compound	case	method	remark	ΔG° at 25 °C [kJ/mol]
aqueous conversion of [MnF3(H2O)3]⁻ (distorted octahedral, sextet) to [MnF3(H2O)2]⁻ (trigonal bipyramidal, sextet)	water gained or lost referenced to the liquid	LC-ωPBE-D3(BJ)/SMD//B3LYP-D4 with no outer waters	not checked against measurements	-20.1